When diphosphorus trisulfide (P2S3) (Pnn2) is calculated with r2SCAN+rVV10, the volume is 22.9 Å³ per atom.